Calculated properties

| formula | symmetry | system | functional | result | experimental value |
|---|---|---|---|---|---|
| Mg<sub>3</sub>WO<sub>6</sub> | R-3 | - | r2SCAN+U | density 5.37 g/cm³; energy above competing phases 34 meV/atom | - |
| Y<sub>2</sub>Cu<sub>2</sub>Sn | Cmmm | - | r2SCAN | density 6.63 g/cm³; energy above competing phases 42 meV/atom; cohesive energy 4.36 eV/atom; states at Fermi level 0.71 per eV per atom | - |
| ordered Cd<sub>0.2</sub>Zn<sub>0.8</sub>O | I-4m2 | - | r2SCAN | density 5.99 g/cm³; energy above competing phases 38 meV/atom; cohesive energy 3.64 eV/atom | - |
| ZnGaAlTe<sub>4</sub> | I-4 | - | r2SCAN | density 5.16 g/cm³; energy above competing phases 1 meV/atom; cohesive energy 2.95 eV/atom | - |
| TiPtZn<sub>2</sub> | Fm-3m | - | r2SCAN | density 10.81 g/cm³; energy above competing phases 85 meV/atom; cohesive energy 3.85 eV/atom; states at Fermi level 0.56 per eV per atom | - |
| Ac<sub>2</sub>BiTe | Pmmn | - | r2SCAN | density 8.33 g/cm³; energy above competing phases 1 meV/atom; cohesive energy 4.45 eV/atom; states at Fermi level 0.40 per eV per atom | - |
| LaIrGeSi<sub>2</sub> | I4mm | - | r2SCAN | density 8.14 g/cm³; energy above competing phases -8 meV/atom; cohesive energy 5.72 eV/atom; states at Fermi level 0.28 per eV per atom | - |
| Ba<sub>8</sub>Sb<sub>10</sub>O<sub>27</sub> | R3 | - | r2SCAN | density 6.38 g/cm³; energy above competing phases 120 meV/atom; cohesive energy 4.71 eV/atom | - |
| Mn<sub>3</sub>Co<sub>4</sub>Ge<sub>6</sub> | Cmm2 | - | r2SCAN | density 8.05 g/cm³; energy above competing phases 116 meV/atom; cohesive energy 4.06 eV/atom; states at Fermi level 0.28 per eV per atom | - |
| Tm<sub>2</sub>SnTe | I4<sub>1</sub>/amd | - | r2SCAN+rVV10 | density 8.56 g/cm³; energy above competing phases -8 meV/atom; states at Fermi level 0.14 per eV per atom | - |
| Na<sub>3</sub>CuO<sub>2</sub> | P4<sub>2</sub>/mnm | - | r2SCAN | density 2.73 g/cm³; energy above competing phases -4 meV/atom; cohesive energy 3.38 eV/atom | - |
| Y2NiZnSi2 | P-6m2 | - | r2SCAN | density 5.25 g/cm³; energy above competing phases 19 meV/atom; cohesive energy 4.72 eV/atom; states at Fermi level 0.61 per eV per atom | - |
| Zr2Cu7 | C2/m | - | r2SCAN | density 8.42 g/cm³; energy above competing phases 6 meV/atom; cohesive energy 4.46 eV/atom; states at Fermi level 0.64 per eV per atom | - |
| CoIn | P6/mmm | - | r2SCAN | density 8.13 g/cm³; energy above competing phases 25 meV/atom; cohesive energy 3.55 eV/atom; states at Fermi level 0.53 per eV per atom | - |
| rock-salt ytterbium phosphide | - | - | r2SCAN | density 7.69 g/cm³; energy above competing phases -54 meV/atom; cohesive energy 4.17 eV/atom; states at Fermi level 2.11 per eV per atom | density 7720 kg/m³ (NaCl structure, single crystal, X-ray lattice constants) |
| Ca2YAu3 | Cmmm | - | r2SCAN+rVV10 | density 9.20 g/cm³; energy above competing phases 22 meV/atom; cohesive energy 4.20 eV/atom; states at Fermi level 0.57 per eV per atom | - |
| Sr2Ga3Si | P-6m2 | - | r2SCAN | density 4.61 g/cm³; energy above competing phases 33 meV/atom; cohesive energy 3.37 eV/atom; states at Fermi level 0.36 per eV per atom | - |
| Ni<sub>3</sub>Be<sub>2</sub>Si | P-3m1 | - | r2SCAN+rVV10 | density 6.53 g/cm³; energy above competing phases 4 meV/atom; cohesive energy 5.05 eV/atom; states at Fermi level 0.47 per eV per atom | - |
| Ba<sub>2</sub>Sn | Pnma | - | r2SCAN | density 4.90 g/cm³; energy above competing phases -64 meV/atom; cohesive energy 3.21 eV/atom | - |
| Sc2Mo | P21/m | no spin | r2SCAN | density 4.98 g/cm³; cohesive energy 4.37 eV/atom; states at Fermi level 1.143 per eV per atom | - |
| KLi3PbO4 | P-1 | - | r2SCAN | density 4.97 g/cm³; energy above competing phases -2 meV/atom; cohesive energy 3.88 eV/atom | - |
| ZrSi2-type hafnium digermanide | - | - | r2SCAN | density 10.08 g/cm³; energy above competing phases -22 meV/atom; cohesive energy 5.21 eV/atom; states at Fermi level 0.26 per eV per atom | - |
| La<sub>2</sub>In<sub>3</sub>Ge<sub>3</sub> | Cm | nonmagnetic calculation | r2SCAN | density 6.76 g/cm³; cohesive energy 3.84 eV/atom; states at Fermi level 0.383 per eV per atom | - |
| AgCdAlTe<sub>3</sub> | I-42d | - | r2SCAN | density 5.42 g/cm³; energy above competing phases 7 meV/atom; cohesive energy 2.86 eV/atom | - |